| formula | symmetry | system | functional | result |
|---|---|---|---|---|
| Ca₄AgSnN₂ | Amm2 | -1.2% [001] uniaxial strain | r2SCAN | maximum first-shell bond length around calcium 2.524 Å; mean lateral strain ε_lat 0.253 % |
| ordered Sr₁.₅Ca₀.₅Au₃Ag | F222 | under 1 GPa | r2SCAN | maximum first-shell bond length around calcium 3.324 Å; ΔV/V0 -1.870 % |
| CaV₂O₆ | C2/m | -1.5% [010] uniaxial strain | r2SCAN | maximum first-shell bond length around calcium 2.348 Å; mean lateral strain ε_lat 0.734 % |
| Ca₂Ga₂O₅ | Ima2 | - | r2SCAN | maximum first-shell bond length around calcium 2.563 Å |